| Compound | Symmetry | Case | Functional | Result |
|---|---|---|---|---|
| Ge2SiC(11-20) slab | P3m1, no. 156 | 5.4 Å thick | DFT (PBE) | mean density of states in a window of roughly ±0.2 eV centred on EF 0.615 states/eV per atom |
| AlGaNP(11-20) slab | P3m1, no. 156 | 8.6 Å thick | DFT (PBEsol) | IP 5.0 eV |
| GaAgSeTe(010) slab | Cm, no. 8 | 5.9 Å thick | optB88-vdW | calculated energy gap 0.0 eV |
| MoCrCN | P-6m2, no. 187 | - | DFT (PBEsol) | a-axis lattice constant 2.767 Å; c 10.84 Å; ρ 8.040 g/cm^3; nearest-neighbor distance averaged over all atoms 2.057 Å; minimum interatomic distance 2.016 Å |
| InBPAs | P3m1, no. 156 | - | revPBE | mean density of states in a window of roughly ±0.2 eV centred on EF 0.052 states/eV per atom |
| NbSiC2 | P3m1, no. 156 | As_C defect (site 2 of 6), on 1 of 18 sublattice sites | AM05 | mean density of states in a window of roughly ±0.4 eV centred on EF 0.382 states/eV per atom |
| Ga2CaSb2(11-20) slab | R-3m, no. 166 | 4.4 Å thick | DFT-LDA | EA 3.6 eV |
| PdTa2S6 | C2/m, no. 12 | isolated sheet, 1-layer slab | DFT-LDA | mean density of states in a window of roughly ±0.2 eV centred on EF 0.157 states/eV per atom |